DFT results

formula  space group  theory  energy relative to competing phases [meV/atom]  N(E_F) [per eV per atom]
MgHfZr  #129  DFT (r2SCAN)  22  0.89